Calculated properties

Calculations on omega-Al7Cu2Ru with r2SCAN, from the optical spectrum yield an intraband plasma energy ħω_p of 3.34 eV.

With r2SCAN+rVV10, from the optical spectrum, we obtain for InBi4Se7 (P-3m1, #164) an intraband plasma energy ħω_p of 1.57 eV.

Calculations on Rh5V3 (Amm2, #38) with r2SCAN, from the optical spectrum yield an intraband plasma energy ħω_p of 3.51 eV.

Calculations on CaCu5-type Ni5La (P6/mmm, #191) with r2SCAN, from the optical spectrum yield an intraband plasma energy ħω_p of 3.97 eV.

With r2SCAN, from the optical spectrum, we obtain for Bi4Ti4Hf (I4/m, #87) an intraband plasma energy ħω_p of 2.35 eV.

Calculations on Ru2Ba3O9 (R-3c, #167) with r2SCAN, from the optical spectrum yield an intraband plasma energy ħω_p of 0.93 eV.

With PBEsol, from the optical spectrum, we obtain for Nd2BiO2 (I4/mmm) (wavelength: 633, thickness: 10) an intraband plasma energy ħω_p of 4.29 eV.

With r2SCAN, from the optical spectrum, we obtain for MgNd2 (Cmcm, #63) an intraband plasma energy ħω_p of 2.67 eV.

With r2SCAN, from the optical spectrum, we obtain for AgBaO2 (P4/mmm, #123) an intraband plasma energy ħω_p of 4.29 eV.

With r2SCAN, from the optical spectrum, we obtain for CrHf5Sb2 (I4/mcm, #140) an intraband plasma energy ħω_p of 2.26 eV.

With r2SCAN, from the optical spectrum, we obtain for Tm3Sb (P42/n, #86) an intraband plasma energy ħω_p of 1.46 eV.

Calculations on L11 AgSbTe2 with r2SCAN, from the optical spectrum yield an intraband plasma energy ħω_p of 2.76 eV.